DFT results

r²SCAN predicts that an In atom (bonded to 6 O; 3.67 Å from the defect) at interstitial H (charge +1; as a hydroxyl; nearest metals Zn at 2.4 Å, Zn at 2.4 Å, Ga at 2.7 Å, In at 2.9 Å and Zn at 3.4 Å) in a-InGaZnO$_4$ (low density, 4.75 g/cc) (remark: not checked against measurements; a learned potential made the glass; without the cell's charged background, about 0.2 eV higher per unit of positive charge; with the core hole its sign may differ) has an initial-state In 1s core-level binding energy shift relative to the In average in the defect-free film of 0.29 eV and an In 1s binding energy shift without final-state effects, relative to the same atom in the absence of the defect of 0.09 eV.
r²SCAN gives an In atom (bonded to 6 O; 3.83 Å from the defect) at an O vacancy holding one H (charge -1; as H on metal; the missing O was bonded to 1 Ga and 2 Zn; nearest metals Zn at 2.0 Å, Zn at 2.0 Å, Ga at 2.1 Å, In at 2.6 Å and Ga at 3.3 Å) in In-Ga-Zn oxide (amorphous, 5:1:3 metal atomic ratio) (remark: not checked against measurements; a learned potential made the glass; metals trap two of the electrons, and in HSE06 such forms are almost never as stable as charge +1; without the cell's charged background, about 0.2 eV higher per unit of positive charge; with the core hole its sign may differ) an initial-state In 1s core-level binding energy shift relative to the In average in the defect-free film of -0.38 eV and an In 1s binding energy shift without final-state effects, relative to the same atom in the absence of the defect of -0.03 eV.